| compound | symmetry | functional | remark | result |
|---|---|---|---|---|
| Rh2ZnPdBi8 | I4/mmm | r2SCAN | - | VRH shear modulus G 22.81 GPa; VRH-averaged elastic modulus E 62.32 GPa; ν$_{H}$ 0.366; longitudinal wave speed c$_{L}$ in a polycrystal 3.153 km s⁻¹; shear sound speed (polycrystalline) 1.448 km s⁻¹; Debye temperature from elastic wave velocities 163.8 K |
| ZrTeSe | Cm | MACE-MPA-0 (machine-learned potential) | - | VRH shear modulus G 24.40 GPa; VRH-averaged elastic modulus E 61.78 GPa; enthalpy of mixing ΔH$_{mix}$ from the C2/m end members ZrTe$_{2}$ and ZrSe$_{2}$ 25.75 meV per atom; ν$_{H}$ 0.266; longitudinal wave speed c$_{L}$ in a polycrystal 3.393 km s⁻¹; shear sound speed (polycrystalline) 1.915 km s⁻¹ |
| Mn$_{4}$AlGa$_{3}$Ge$_{4}$ | I4mm | r2SCAN | doubtful: the result may have an error that comes from the set-up or the analysis | VRH shear modulus G 60.44 GPa; VRH-averaged elastic modulus E 127.7 GPa |
| HfV2O6 | C2/m | MACE-MPA-0 (machine-learned potential) | - | VRH shear modulus G 36.92 GPa; VRH-averaged elastic modulus E 100.3 GPa; ν$_{H}$ 0.358; longitudinal wave speed c$_{L}$ in a polycrystal 5.863 km s⁻¹; shear sound speed (polycrystalline) 2.754 km s⁻¹; Debye temperature from elastic wave velocities 380.5 K |
| Pd$_{2}$InGa | P6$_{3}$/mmc | PET-OMAD-S (machine-learned potential) | - | VRH shear modulus G 44.64 GPa; VRH-averaged elastic modulus E 119.9 GPa; C11 193.9 GPa; C12 99.99 GPa; C13 103.0 GPa; C33 152.0 GPa |
| Ir$_{2}$Al$_{8}$Ge | C2/m | MACE-MPA-0 (machine-learned potential) | - | VRH shear modulus G 70.41 GPa; VRH-averaged elastic modulus E 182.2 GPa; ν$_{H}$ 0.294 |
| Mg$_{3}$RuPd$_{2}$Sn$_{3}$ | P$\bar{6}$2m | PET-MAD-S 1.6 (machine-learned potential) | - | VRH shear modulus G 42.28 GPa; VRH-averaged elastic modulus E 109.5 GPa; C11 158.2 GPa; C12 79.83 GPa; C13 55.29 GPa; C33 117.7 GPa |
| Y$_{2}$ScTe$_{2}$ | P4/mbm | MACE-MPA-0 (machine-learned potential) | - | VRH shear modulus G 33.69 GPa; VRH-averaged elastic modulus E 86.36 GPa; C11 89.89 GPa; C12 56.43 GPa; C13 48.52 GPa; C33 107.5 GPa |
| MoCo$_{4}$ | C2/m | r2SCAN | doubtful: the result may have an error that comes from the set-up or the analysis | VRH shear modulus G 78.48 GPa; VRH-averaged elastic modulus E 203.7 GPa |
| BaSr$_{3}$Zn$_{8}$Al$_{2}$Sn$_{6}$ | Fmm2 | PET-MAD-S 1.6 (machine-learned potential) | - | VRH shear modulus G 16.47 GPa; VRH-averaged elastic modulus E 44.63 GPa; frequency of the highest optical mode at Γ in the computed cell 215.1 cm^-1; enthalpy of mixing ΔH$_{mix}$ from the P$\bar{4}$m2 end members Ba$_{2}$Zn$_{4}$AlSn$_{3}$ and Sr$_{2}$Zn$_{4}$AlSn$_{3}$ 2.527 meV per atom; ν$_{H}$ 0.355; longitudinal wave speed c$_{L}$ in a polycrystal 3.507 km s⁻¹ |
| PtPd2Au | C2/m | PET-OMat-S (machine-learned potential) | - | VRH shear modulus G 40.66 GPa; VRH-averaged elastic modulus E 113.2 GPa; C11 243.4 GPa; C12 145.3 GPa; C13 134.9 GPa; C33 254.1 GPa |
| MgNiO$_{3}$ | R$\bar{3}$ | PET-OMAD-S (machine-learned potential) | - | VRH shear modulus G 89.46 GPa; VRH-averaged elastic modulus E 228.9 GPa; C11 313.5 GPa; C12 133.3 GPa; C13 109.2 GPa; C33 245.1 GPa |
| HfTiSi$_{4}$ | Pmma | PET-OMat-S (machine-learned potential) | - | VRH shear modulus G 86.99 GPa; VRH-averaged elastic modulus E 212.3 GPa; ν$_{H}$ 0.221; longitudinal wave speed c$_{L}$ in a polycrystal 6.317 km s⁻¹; shear sound speed (polycrystalline) 3.783 km s⁻¹; Debye temperature from elastic wave velocities 500.7 K |
| Mg3Hf2TiPd6 | Cmmm | MACE-MPA-0 (machine-learned potential) | - | VRH shear modulus G 28.84 GPa; VRH-averaged elastic modulus E 77.59 GPa; frequency of the highest optical mode at Γ in the computed cell 257.9 cm^-1; ν$_{H}$ 0.345; longitudinal wave speed c$_{L}$ in a polycrystal 3.676 km s⁻¹; shear sound speed (polycrystalline) 1.787 km s⁻¹ |
| Cd$_{4}$SSe$_{2}$Te | Amm2 | PBEsol | - | VRH shear modulus G 15.13 GPa; VRH-averaged elastic modulus E 41.27 GPa; ν$_{H}$ 0.363 |
| F3Li2Rb | I4/mmm, no. 139 | PBEsol | - | VRH shear modulus G 17.75 GPa; VRH-averaged elastic modulus E 47.52 GPa; C11 76.58 GPa; C12 73.81 GPa; C13 15.42 GPa |
| CaTlInPbBr$_{6}$ | R3 | SevenNet-0 (machine-learned potential) | - | VRH shear modulus G 4.31 GPa; VRH-averaged elastic modulus E 12.05 GPa; C11 32.47 GPa; C12 23.24 GPa; C13 17.14 GPa; C33 16.92 GPa |
| Ti$_{2}$CrAg | P4/mmm | PET-OMat-S (machine-learned potential) | - | VRH shear modulus G 32.60 GPa; VRH-averaged elastic modulus E 89.63 GPa; C11 197.4 GPa; C12 81.54 GPa; C13 98.41 GPa; C33 136.2 GPa |
| NiCo$_{3}$Al$_{2}$ | P4/mmm | PET-OMat-S (machine-learned potential) | - | VRH shear modulus G 83.75 GPa; VRH-averaged elastic modulus E 216.5 GPa; C11 221.0 GPa; C12 153.1 GPa; C13 147.2 GPa; C33 230.2 GPa |
| VCr$_{3}$Al$_{5}$ | Imm2 | PET-OMat-S (machine-learned potential) | - | VRH shear modulus G 56.01 GPa; VRH-averaged elastic modulus E 140.2 GPa; frequency of the highest optical mode at Γ in the computed cell 368.1 cm^-1; ν$_{H}$ 0.252; longitudinal wave speed c$_{L}$ in a polycrystal 6.150 km s⁻¹; shear sound speed (polycrystalline) 3.543 km s⁻¹ |
| MgCdZnTe$_{3}$ | Imm2 | PET-OMat-S (machine-learned potential) | - | VRH shear modulus G 15.12 GPa; VRH-averaged elastic modulus E 39.91 GPa; ν$_{H}$ 0.320; longitudinal wave speed c$_{L}$ in a polycrystal 3.432 km s⁻¹; shear sound speed (polycrystalline) 1.766 km s⁻¹; Debye temperature from elastic wave velocities 182.8 K |
| MnFe$_{8}$ | I4/mmm | PET-OMat-S (machine-learned potential) | - | VRH shear modulus G 81.77 GPa; VRH-averaged elastic modulus E 207.0 GPa; C11 224.8 GPa; C12 110.5 GPa; C13 109.0 GPa; C33 220.8 GPa |
| Ca2AgN | Cmcm | PET-MAD-S 1.6 (machine-learned potential) | - | VRH shear modulus G 26.96 GPa; VRH-averaged elastic modulus E 69.18 GPa; ν$_{H}$ 0.283; longitudinal wave speed c$_{L}$ in a polycrystal 4.658 km s⁻¹; shear sound speed (polycrystalline) 2.562 km s⁻¹; Debye temperature from elastic wave velocities 311.0 K |
| Y$_{5}$Sc$_{3}$As$_{7}$P | R3m | r2SCAN | - | VRH shear modulus G 58.09 GPa; VRH-averaged elastic modulus E 142.0 GPa; enthalpy of mixing ΔH$_{mix}$ from the R$\bar{3}$m end members Y$_{5}$Sc$_{3}$As$_{8}$ and Y$_{5}$Sc$_{3}$P$_{8}$ 4.751 meV per atom; ν$_{H}$ 0.222; longitudinal wave speed c$_{L}$ in a polycrystal 5.632 km s⁻¹; shear sound speed (polycrystalline) 3.366 km s⁻¹ |
| HfSnS$_{3}$Se | Imm2 | PBEsol | - | VRH shear modulus G 22.80 GPa; VRH-averaged elastic modulus E 57.03 GPa; ν$_{H}$ 0.251; longitudinal wave speed c$_{L}$ in a polycrystal 3.526 km s⁻¹; shear sound speed (polycrystalline) 2.034 km s⁻¹; Debye temperature from elastic wave velocities 234.0 K |
| Ba$_{3}$Sr$_{3}$TiO$_{8}$ | C2/m | SevenNet-l3i5+D3(BJ) (machine-learned potential) | - | VRH shear modulus G 45.77 GPa; VRH-averaged elastic modulus E 115.8 GPa; frequency of the highest optical mode at Γ in the computed cell 533.8 cm^-1; ν$_{H}$ 0.265; longitudinal wave speed c$_{L}$ in a polycrystal 5.334 km s⁻¹; shear sound speed (polycrystalline) 3.018 km s⁻¹ |
| TaV$_{3}$Cr$_{2}$Co$_{2}$ | I4mm | PET-OMat-S (machine-learned potential) | - | VRH shear modulus G 65.47 GPa; VRH-averaged elastic modulus E 177.2 GPa; frequency of the highest optical mode at Γ in the computed cell 317.3 cm^-1; enthalpy of mixing ΔH$_{mix}$ from the P4/mmm end members Ta$_{2}$CrCo and V$_{2}$CrCo 22.28 meV per atom; ν$_{H}$ 0.353; longitudinal wave speed c$_{L}$ in a polycrystal 5.655 km s⁻¹ |
| Ag4CuIn3 | P3m1 | SevenNet-0 (machine-learned potential) | - | VRH shear modulus G 7.36 GPa; VRH-averaged elastic modulus E 21.21 GPa; C11 58.86 GPa; C12 53.00 GPa; C13 57.60 GPa; C33 103.8 GPa |
| Au$_{2}$Cu$_{3}$InSn$_{6}$ | P$\bar{3}$m1 | PET-OMat-S (machine-learned potential) | - | VRH shear modulus G 18.13 GPa; VRH-averaged elastic modulus E 49.82 GPa; C11 87.04 GPa; C12 55.52 GPa; C13 53.69 GPa; C33 92.61 GPa |
| Mg$_{2}$Ge$_{3}$O$_{8}$ | C2/m | rigid-ion Morse (force field) | - | VRH shear modulus G 58.55 GPa; VRH-averaged elastic modulus E 156.6 GPa; ν$_{H}$ 0.337; longitudinal wave speed c$_{L}$ in a polycrystal 7.064 km s⁻¹; shear sound speed (polycrystalline) 3.502 km s⁻¹; Debye temperature from elastic wave velocities 533.5 K |
| Na$_{2}$MgCoF$_{6}$ | R3 | CAM-B3LYP | - | VRH shear modulus G 36.98 GPa; VRH-averaged elastic modulus E 96.28 GPa; C11 138.5 GPa; C12 64.36 GPa; C13 56.84 GPa; C33 104.5 GPa |
| Ti$_{3}$Co$_{4}$Ge$_{4}$ | Immm | MACE-MPA-0 (machine-learned potential) | - | VRH shear modulus G 72.98 GPa; VRH-averaged elastic modulus E 192.6 GPa; ν$_{H}$ 0.320; longitudinal wave speed c$_{L}$ in a polycrystal 6.135 km s⁻¹; shear sound speed (polycrystalline) 3.160 km s⁻¹; Debye temperature from elastic wave velocities 438.8 K |